Calculated properties

Crystal	Space group	System	Theory	Remark	Result
CClN	I4mm	at 3 GPa	r2SCAN+D3(BJ)	doubtful: two programs disagree under rVV10	mean electron mass 1.10 electron masses
Fe3Cu4	R3	+3% biaxial strain in the (10-10) plane	PBEsol	-	net moment 1.04 μB per atom
antimony(III) sulfide	R-3c, #167	at 1 GPa	GLLB-SC	-	mean electron mass 0.33 electron masses
KTlInF7	Immm, #71	Imm2 ordering, 100% unlike pairs	SevenNet-l3i5 (machine-learned potential)	-	highest zone-centre vibration of the computed cell 533.6 cm⁻¹; energy relative to the Amm2 order -4.153 meV/atom
Sn3S	Pmm2	-	r²SCAN	-	volume 27.1 Å³ per atom
C10H10Br2N2Pd	C2/m, #12	(100)-plane biaxial strain: -2%	r2SCAN+rVV10	-	energy relative to the unstrained cell 0.678 meV/atom; mean in-plane stress, positive in tension -0.456 GPa
Sb2Se2Te	R-3m, #166	-	TASK	-	calculated band gap 0.89 eV
K2Pb2AsP	R3m	-	SevenNet-l3i5 (machine-learned potential)	-	volume 34.9 Å³ per atom
Mg2Hg2ZnTe5	I-4m2, #119	-	B3PW91	-	calculated band gap 1.66 eV
ordered Hf1.5Zr0.5O	C2/m, #12	-	HSEsol	-	volume 15.0 Å³ per atom
WPt4	I4/m, #87	-	PBEsol	-	volume 15.0 Å³ per atom
YFeCd5	P4/mmm, #123	(110)-plane biaxial strain: +1.6%	MGGAC	not the ground state	calculated band gap 0.00 eV
ZnBeSeTe	P3m1	-	PBE0	-	calculated band gap 2.78 eV
SnSi5C6	R3, #146	uniaxial strain ε = -2% along [0001]	LDA	doubtful	mean electron mass 0.38 electron masses
Cs3SF	Pm-3m, #221	-	SevenNet-l3i5 (machine-learned potential)	-	bulk modulus 17 GPa
tetragonal zircon bismuth orthovanadate	I41/amd, #141	(100)-plane biaxial strain: -1.6%	HSE06	-	calculated smallest direct gap 3.776 eV; energy relative to the unstrained cell 7.515 meV/atom; mean in-plane stress, positive in tension -5.146 GPa
Ca2Rh3Pt	R-3m	at 2.5 GPa	PBEsol	-	density of states within about 0.2 eV of the Fermi level 0.791 states/eV per atom
Pb7STe6	C2/m, #12	-	PBEsol	-	energy of formation -0.38 eV per atom
Ti3TaAl2N2	P-3m1	P-3m1 order with 0% unlike pairs	TM	-	density of states within about 0.4 eV of the Fermi level 0.381 states/eV per atom
In2Sn3S3Te3	R3m, #160	in the In2Ge3S3Te3 lattice	HSE06	-	calculated band gap 0.00 eV
TiTa2NiAl8	Fmmm	Fmmm order with 100% unlike pairs	PBEsol	-	calculated band gap 0.00 eV
Cd7ZnS6Se2	P3m1, #156	-	HSE06	-	calculated band gap 1.77 eV
Ta3VNi2	Fmm2, #42	-	PET-OMat-S (machine-learned potential)	-	shear modulus (Hill average) 70.60 GPa; Young's modulus (Hill average) 189.6 GPa; Poisson's ratio (Hill average) 0.343; longitudinal speed of sound in a polycrystal 4.749 km/s; transverse speed of sound in a polycrystal 2.321 km/s; elastic Debye temperature 314.6 K
Ca2N2S	C2/c, #15	at 2 GPa	LDA	-	volume 15.6 Å³ per atom